Calculations on KUO2(SO4)(OH)·H2O in P21/c with r2SCAN meta-GGA yield a formation energy of -2.0 eV/atom.